compound  symmetry  case  method  remark  result
Ba$_2$PdNiSb$_2$  P$\bar{6}$m2  +2.4% biaxial strain in the (0001) plane  r²SCAN  -  total magnetic moment per atom 0.09 μB/atom
VNbO5  P4/nmm  +1.5% uniaxial strain along [100], other dimensions held  r²SCAN+rVV10  doubtful  effective mass of electrons 1.52 mₑ